DFT results

## HfPt2S2Se4 (No. 164)
HSE06+D3(BJ) results
calculated band gap: 0.5 eV

## lithium nitridoferrate(II) (Li4FeN2) (No. 71)
r²SCAN+rVV10 results
calculated band gap: 0.0 eV

## Cd3S2Te4Zn3 (No. 156)
SCAN+rVV10 results
calculated band gap: 0.3 eV

## Ga2In4LaPt (No. 123)
PBEsol results
calculated band gap: 0.0 eV